Simulation summary

triclinic CuAgAl2C2O2Cl8 (P1)
functional: DD-RSH-CAM
calculated band gap: 8.4 eV

monoclinic GaIn3As4 (gallium indium arsenide) (P2/m), at a pressure of 1.5 GPa
functional: DFT (PBEsol)
volume: 21 Å³/atom

SiHF3 (Cmc21), at 3 GPa
functional: r²SCAN+D3(BJ)
volume: 11 Å³/atom

orthorhombic Sr2Na2AsPO8 (Amm2)
functional: M11-L
mean electron mass: 0.51 m_e

Zn2PbO4 (Cmmm)
functional: r2SCAN meta-GGA
volume: 13 Å³/atom

tetragonal K2AlH5 (potassium aluminum hydride) (P4/mmm)
functional: HISS
calculated band gap: 3.8 eV

Cu2ScAlCl8 (C2)
functional: r2SCAN meta-GGA
density: 2.579 g/cm³
mean distance to the nearest neighbour: 2.234 Å
lattice constant a: 7.785 Å
lattice constant b: 10.23 Å
lattice constant c: 7.804 Å
β of the conventional cell: 90.16 °

Ag2ScAlO4 (P-6m2), 2 + 2 superlattice
functional: DFT (PBEsol)
energy of formation: -2.1 eV/atom

rhombohedral CdCN2 (R-3m), (0001) in-plane biaxial strain of -1%
functional: MN12-SX
calculated smallest direct gap: 3.359 eV

K2AuBr3Cl (Amm2)
functional: r²SCAN+SOC
energy of mixing from K2AuBr4 and K2AuCl4 in the P4/mmm structure: 0.149 meV/atom

orthorhombic Li2SOH2 (Pmn21)
functional: B3LYP
calculated band gap: 4.9 eV

orthorhombic TiVCSi (Pmm2)
functional: vdW-DF2
energy of formation: -0.2 eV/atom

tetragonal LaPdGe2Si (I4mm), (100) in-plane biaxial strain of +2%
functional: DFT (PBEsol)
calculated band gap: 0.0 eV

monoclinic Ga2IBr (C2/m)
functional: PET-OMat-S+D3(BJ) (machine-learned potential)
volume: 34 Å³/atom

orthorhombic SrLaCu4Si4 (strontium lanthanum copper silicide) (Cmmm)
functional: DFT (PBEsol)
calculated band gap: 0.0 eV

CaHf2Pt3 (P4/mmm)
functional: HSE06 hybrid DFT
density of states within about 0.2 eV of the Fermi level: 0.460 states/eV per atom